Computed values

monoclinic Ag₂Mo₃O₁₀ [C2/m, No. 12] was studied in r2SCAN, where its shortest Mo–O distance equals 1.70 Å and its shortest Ag–O distance equals 2.20 Å.

Within r2SCAN+SOC, Hf5Fe4Co [P4/mmm] is found to have a MCA constant of 1.68 MJ/m³ and a magnetocrystalline anisotropy (MCA) of 0.33 meV per magnetic atom.

monoclinic Cu₃Zn(P₂O₇)₂ [P2₁/c, No. 14] was studied in r2SCAN+U, where its E_form equals -1.96 eV atom⁻¹.

monoclinic SrTe₂F₁₀ [C2/c, No. 15] was studied in r2SCAN+rVV10, where its Te 5s orbital occupancy per atom equals 1.6, its DOS-weighted average of E − E_VBM over occupied Te 5s states equals -7.34 eV, its Te 5p orbital occupancy per atom equals 1.5, its DOS-weighted average of E − E_VBM over occupied Te 5p states equals -4.58 eV, its F 2p orbital occupancy per atom equals 5.6 and its DOS-weighted average of E − E_VBM over occupied F 2p states equals -3.07 eV.

Within r2SCAN, SrPdIn [P-62m] is found to have an E_form of -0.69 eV atom⁻¹.

trigonal BiSb₂ [P3̄m1, No. 164] was studied in r2SCAN+rVV10, where its interband ε2 at 3 eV equals 10 and its interband ε2 at 5 eV equals 4.0.

tetragonal Ca₂Ir₄AlSi₃ [P4̄m2, No. 115] was studied in r2SCAN, where its ρλ figure of merit along the worst transport axis equals 27.7 ×10⁻¹⁶ Ω m².

Within r2SCAN, LiCmP4O12 [C2/c] is found to have an E_form of -2.63 eV atom⁻¹.

Within r2SCAN, Ba6Ru3O14 [P3] is found to have a spin polarization at EF of -100 %.

Within r2SCAN+U, rhombohedral Sr₃Cr(BO₃)₃ [R3̄, No. 148] is found to have a stiffness coefficient c11 of 158 GPa, a stiffness coefficient c12 of 57.3 GPa, a stiffness coefficient c13 of 67.0 GPa, a stiffness coefficient c33 of 232 GPa, a stiffness coefficient c44 of 55.5 GPa and a stiffness coefficient c14 of 1.2 GPa.

tetragonal CaNi₂P₂ [I4/mmm, No. 139] was studied in r2SCAN, where its Fermi-level density of states equals 0.41 per eV per atom.

IrHgIn3 [Pm-3m] was studied in r2SCAN, where its Fermi-level DOS projected onto Ir 5d orbitals (per eV per Ir atom) equals 0.35, its Fermi-level DOS projected onto Hg 5d orbitals (per eV per Hg atom) equals 0.003, its Fermi-level DOS projected onto In 5s orbitals (per eV per In atom) equals 0.011 and its Fermi-level DOS projected onto In 5p orbitals (per eV per In atom) equals 0.25.

cubic Y₃Co₄Ge₁₃ [Pm3̄n, No. 223] was studied in r2SCAN, where its Ge 4p orbital occupancy per atom equals 2.6 and its occupied Ge 4p band centre relative to EF equals -3.71 eV.

Within r2SCAN, orthorhombic La₄InSn₃ [Pmm2, No. 25] is found to have a volume dependence of the magnetic moment, ∂ln m/∂ln V of -0.83 and a bulk modulus B of 56.4 GPa.

Within r2SCAN+rVV10, tetragonal BaAg₄Te₃ [P4/mmm, No. 123] is found to have an ab-plane effective electron mass of 0.31 m₀ and an effective mass of electrons along the crystallographic c axis of 0.17 m₀.

Within r2SCAN+U, monoclinic MnZr₂TaO₈ [C2/m, No. 12] is found to have a modulus of elasticity in shear of 96.1 GPa, a Young modulus of 249 GPa, a Poisson's coefficient ν of 0.29, a calculated density of 6.27 g/cm3, a bulk modulus B of 199 GPa and a universal elastic anisotropy (AU) of 1.5.

Within r2SCAN, orthorhombic SrLaAu₄ [Immm, No. 71] is found to have an E_form of -0.83 eV atom⁻¹.

triclinic C₇H₁₄N₄O₃ [P1̄, No. 2] was studied in r2SCAN+rVV10, where its avg. Bader charge (C) equals 0.72 e, its avg. Bader charge (H) equals 0.30 e, its avg. Bader charge (O) equals -1.27 e and its avg. Bader charge (N) equals -1.34 e.

Within r2SCAN+U, monoclinic Pb₈Ti₈O₂₃ [Pm, No. 6] is found to have a shortest Ti–O distance of 1.75 Å and a shortest Pb–O distance of 2.47 Å.

triclinic Co₄TeO₈ [P1̄, No. 2] was studied in HSE06, where its calculated band gap equals 2.25 eV.

BaAuGa3 [Cmcm] was studied in r2SCAN, where its Fermi-level density of states equals 0.35 per eV per atom.

Within r2SCAN, monoclinic Ca₆PN₂ [C2/m, No. 12] is found to have an E_form of -0.90 eV atom⁻¹.

cubic ZnGa₃ [Pm3̄m, No. 221] was studied in r2SCAN, where its unscreened Drude plasma energy equals 11.44 eV, its lowest-energy plasmon equals 13.72 eV, its plasmonic figure of merit −ε′/ε″ at 633 nm equals 3.6, its solar-weighted absorptance of an optically thick sample equals 8 %, its daylight transmittance of a 10 nm film equals 8 % and its average interband contribution to Im(ε) in the 800–2500 nm range equals 90.

Within r2SCAN+rVV10, trigonal KPbInBr₆ [P3̄1c, No. 163] is found to have an E_form of -1.22 eV atom⁻¹.

Within r2SCAN+U, monoclinic Ag₃Ni₂RhO₆ [C2/m, No. 12] is found to have a volume magnetization μ0M of 0.16 T and a spin polarization at EF of 100 %.

orthorhombic LaHgSi [Cmcm, No. 63] was studied in r2SCAN, where its ratio of absorption cross-section to particle volume for a small sphere suspended in water at wavelengths of 400 to 700 nm equals 19 μm²/μm³ and its ratio of absorption cross-section to particle volume for a small sphere suspended in water at wavelengths of 700 to 1350 nm equals 4.4 μm²/μm³.

BaMg2RhGa [P4/mmm] was studied in r2SCAN, where its Vzz(Ba) equals -0.43 ×10²¹ V/m², its (Vxx − Vyy)/Vzz at the Ba site equals 0.00, its magnitude of e²qQ/h at the Ba site equals 2.47 MHz, its maximum barium nuclear quadrupole resonance (NQR) frequency equals 1.23 MHz, its Vzz(Mg) equals -3.91 ×10²¹ V/m² and its (Vxx − Vyy)/Vzz at the Mg site equals 0.29.

Within r2SCAN+rVV10, orthorhombic RbCeAuS₃ [Cmcm, No. 63] is found to have an n-type DOS effective mass of 33 m₀, a conduction band effective density of states Nc at 300 K of 4.7e+21 cm^-3, a gap to the next-higher conduction band of 0.00 eV, a mh of 1.6 m₀, a hole DOS mass mdh of 3.2 m₀ and a valence band effective density of states Nv at 300 K of 1.4e+20 cm^-3.

monoclinic FrCl₅ [C2/m, No. 12] was studied in HSE06, where its calculated band gap equals 3.51 eV.

orthorhombic LiGeNbO₅ [Pnma, No. 62] was studied in r2SCAN, where its avg. Bader charge (Li) equals 0.91 e, its avg. Bader charge (Ge) equals 2.52 e, its avg. Bader charge (Nb) equals 2.89 e and its avg. Bader charge (O) equals -1.27 e.

monoclinic Mn₆O₅F₇ [C2, No. 5] was studied in r2SCAN+U, where its shortest Mn–O distance equals 1.83 Å and its shortest Mn–F distance equals 1.98 Å.

Within r2SCAN, orthorhombic Mg₂Au₃Al [Cmmm, No. 65] is found to have a L* value of 93, a CIELAB a* (+ red, − green) of -1, a CIE 1976 b* coordinate of 0.00 and a C*ab of 1.